compound & symmetry & system & functional & remark & result \\
\hline
CdHg3Te4 & I-42m & -2% biaxial strain in the (100) plane & r2SCAN+rVV10 & - & volume 34.3 Å³ per atom \\
Sc4PtCo2Ga & R-3m, No. 166 & - & PET-OMat-S (machine-learned potential) & - & lowest optical phonon at the zone centre (negative if imaginary) 81.63 cm⁻¹ \\
MnRh2Ni6 & C2/m, No. 12 & - & SevenNet-0 (machine-learned potential) & - & lowest optical phonon at the zone centre (negative if imaginary) 116.2 cm⁻¹ \\
Co2Al3 & P-3m1, No. 164 & - & rMS-RPBEl & - & energy of formation -0.41 eV per atom \\
Hf2ZrSeTe5 & P3m1, No. 156 & - & r2SCAN+D3(BJ) & - & density of states within about 0.2 eV of the Fermi level 0.177 states/eV per atom \\
CoAgCu3 & R3m & - & MACE-MPA-0 (machine-learned potential) & - & lowest optical phonon at the zone centre (negative if imaginary) 52.15 cm⁻¹ \\
Zr4NO & I41md & -3% uniaxial strain along [001] & r²SCAN & - & energy relative to the unstrained cell 14.90 meV/atom; uniaxial stress, positive in tension -10.00 GPa \\
CePdSi & P6_3/mmc, No. 194 & - & SevenNet-0 (machine-learned potential) & without LO-TO splitting & top optical phonon 287 cm⁻¹ \\